First-principles data

compound  space group  system  functional  average outward relaxation of the first-neighbor shell around the defect [Å]  largest displacement magnitude among host-lattice atoms [Å]
MgZnO2  C2/m  neutral O vacancy (next to 3 Mg and 3 Zn), 32-atom cell  GGA-PBE  -0.055  0.335
TaWMo2  Fm-3m  neutral Mo vacancy, 32-atom cell  GGA-PBEsol  -0.043  0.093
W4Ge3Si5  Cm  neutral Ge vacancy (site 1 of 3), 36-atom cell  GGA-PBEsol  -0.058  0.225
Ga3Al5As4Sb4  P3m1  neutral As vacancy (site 3 of 4), 48-atom cell  GGA-PBEsol  -0.245  0.576
ZrTi<sub>3</sub>Si<sub>3</sub>Ge  Pm  neutral silicon vacancy (V<sub>Si</sub>) (site 2 of 3), 32-atom cell  GGA-PBEsol  -0.021  0.121
L12 ScPt<sub>3</sub>  Pm-3m  neutral scandium vacancy (V<sub>Sc</sub>), 32-atom cell  GGA-PBE  -0.038  0.038
Hf<sub>2</sub>CoCu  P4/mmm  neutral copper vacancy (V<sub>Cu</sub>), 32-atom cell  GGA-PBEsol  -0.062  0.062
GaBNSb  R3m  neutral Sb-on-B antisite, 28-atom cell  rev-vdW-DF2  2.095  2.095